Calculated properties

r2SCAN molecular dynamics predicts that a recoiling Ge atom in SiGe (F-43m) (bonded to 4 Si, 144-atom cell at 0 K, kicked about 3° off [111], 68° from pointing at a bonded neighbour, on a line that passes 2.1 Å from the Si atom 4.1 Å ahead, one trajectory after a recoil of 13.1 eV) has an excess potential energy over the defect-free crystal at t = 60.86 fs of 8.33 eV, an excess potential energy over the defect-free crystal at t = 89.85 fs of 9.57 eV, an excess potential energy over the defect-free crystal at t = 134.48 fs of 10.16 eV, an excess potential energy over the defect-free crystal at t = 199.07 fs of 8.82 eV, an excess potential energy over the defect-free crystal at t = 298.43 fs of 9.84 eV and an excess potential energy over the defect-free crystal at t = 442.51 fs of 9.21 eV.